formula  space group  functional  remark  highest Γ-point phonon frequency [1/cm]
rhombohedral Cs4F24SbTa3  R-3  DFT (r2SCAN)  without LO-TO splitting  686
rhombohedral KO2Sc  R-3m  DFT (r2SCAN)  without LO-TO splitting  534
rhombohedral Ba2I2Te  R-3m  r2SCAN+rVV10  without LO-TO splitting  121
TiSnO4  P2/c  DFT (PBEsol)  without LO-TO splitting  748